Calculated properties

In2SnGeTe4 (space group P2/m) by r2SCAN -> cell length a 7.559 angstrom, lattice constant b 4.398 angstrom, lattice constant c 7.596 angstrom, conventional-cell β 109.0 degrees
MnAl (space group Pm-3m), substitutional W impurity at the Al site, dopant: W, 12.5% by r2SCAN -> cell length a 3.047 angstrom, average bond length at the dopant site (8 nearest neighbors) 2.634 angstrom, change in average atomic volume 2.061 %
Ag9Ge2O8I (space group C2/m), substitutional Cl impurity at the O site (site 3 of 3), site fraction 1/16 by r2SCAN -> cell length a 18.14 angstrom, lattice constant b 6.712 angstrom, lattice constant c 5.790 angstrom, avg. dopant–NN distance 2.299 angstrom, change in average atomic volume 2.065 %
Cd5ZnS4Se2 (space group P1), substitutional Br impurity at the S site (site 1 of 4), site fraction 1/8 by r2SCAN -> cell length a 4.186 angstrom, lattice constant b 6.891 angstrom, lattice constant c 11.14 angstrom, average bond length at the dopant site (4 nearest neighbors) 2.850 angstrom, change in average atomic volume 3.526 %
Sc2InS (space group R-3m), substitutional Se impurity at the S site, site fraction 1/7 by r2SCAN -> cell length a 3.589 angstrom, lattice constant c 22.69 angstrom, average bond length at the dopant site (6 nearest neighbors) 2.638 angstrom, change in average atomic volume 1.045 %
Al7As2Sb5 (space group Cm) by r2SCAN -> cell length a 7.393 angstrom, lattice constant b 4.269 angstrom, lattice constant c 24.56 angstrom
BaBiSe3 (space group P-1), Te substituting for Se (5-fold site), 1 in 18 by r2SCAN -> cell length a 5.849 angstrom, lattice constant b 8.257 angstrom, lattice constant c 8.367 angstrom, average bond length at the dopant site (5 nearest neighbors) 3.316 angstrom, change in average atomic volume 1.543 %
CuInO3 (space group R3m) by r2SCAN -> cell length a 3.402 angstrom, lattice constant c 16.85 angstrom